## ordered Ge0.6875Sn0.3125 (space group P3m1)
GFN1-xTB (tight binding) results
volume: 26.8 Å³/atom

## ordered Hf0.5Ti0.5NiGe2 (space group P4mm)
PET-OMat-S (machine-learned potential) results
remark: without LO-TO splitting
highest Γ-point phonon frequency: 263 cm⁻¹

## Nb2N (space group P6_3/mmc), in the Mo2N lattice
HSE12s+SOC results
calculated energy band gap: 0.00 eV
experiment: unstrained Nb2N (hexagonal, P63/mmc): band gap = 0 eV (a metal, no gap)

## LaMoN3 (space group Ama2)
PBEsol results
lowest q = 0 optical phonon frequency ν_opt (minus sign if imaginary): 69.58 cm⁻¹

## Ag3PSe4 (space group P-43m)
PBEsol results
average DOS within approximately ±0.2 eV of the Fermi level: 0.197 states/eV per atom
GH: 11.13 GPa
Hill-averaged Young's modulus: 31.37 GPa
elastic tensor component C11: 66.33 GPa
elastic tensor component C12: 53.24 GPa
elastic tensor component C44: 15.88 GPa

## M-type LuTaO4
r2SCAN results
formation energy from the elements: -3.55 eV/atom

## HgSbP (space group P3m1)
RPA@r²SCAN results
remark: doubtful: it includes the strain energy of another functional's geometry
formation energy from the elements: 0.13 eV/atom

## YScAg4 (space group Cmmm)
PBEsol results
formation energy from the elements: -0.33 eV/atom

## Zr2RuHg (space group P4/mmm)
MN12-SX results
average DOS within approximately ±0.2 eV of the Fermi level: 0.439 states/eV per atom
average band velocity magnitude at EF: 4.307 10⁵ m/s

## MgCd2S2Se (space group Imm2)
HSE06 results
remark: without LO-TO splitting
highest Γ-point phonon frequency: 334 cm⁻¹

## AgCuPS4 (space group I-4), biaxial ε∥ = -4.5%, (001) plane
r²SCAN+rVV10 results
calculated energy band gap: 0.00 eV

## Co2Ni3Ag (space group P4/mmm), +1.5% (001) biaxial strain, out-of-plane dimension fixed
EAM (force field) results
strain energy per atom: 4.690 meV/atom
average in-plane normal stress (+ tensile, − compressive): 3.954 GPa